{"compound": "polar orthorhombic HfO₂", "space_group": "Pca2₁, no. 29", "system": "carbon–lanthanum defect pair (C_{O}–La_{Hf}), charge 0, spin 1/2, on the O site with 4 Hf at a mean 2.18 Å, about C1 symmetry, nucleus: Hf with 6 O at 2.05 to 2.17 Å and 1 C at 2.57 Å, 2.57 Å from the atom with the most spin", "method": "DD-PBE0 on HSE06 geometries", "remark": "the electron may be partly the host's own; the isotropic part lacks core polarization", "¹⁷⁷Hf isotropic hyperfine parameter a_iso [MHz]": 55.1, "dipolar ¹⁷⁷Hf hyperfine coupling constant T (A∥ = a_iso + 2T) [MHz]": 7.98}
{"compound": "ZrHfO₄", "space_group": "Pc, no. 7", "system": "fluorine–yttrium defect pair (F_{O}–Y_{Hf}), polar orthorhombic phase, Hf and Zr in alternate (001) planes, charge -1, spin 1/2, on the O site with 1 Hf and 2 Zr at a mean 2.11 Å, about C1 symmetry, nucleus: Hf with 7 O at 2.06 to 2.23 Å, 3.39 Å from the atom with the most spin", "method": "hybrid DFT (HSE06)", "remark": "hardly checked against measurements for such a metal; this charge is never the stable one; the isotropic part lacks core polarization", "¹⁷⁷Hf isotropic hyperfine parameter a_iso [MHz]": 27.8, "dipolar ¹⁷⁷Hf hyperfine coupling constant T (A∥ = a_iso + 2T) [MHz]": -0.84}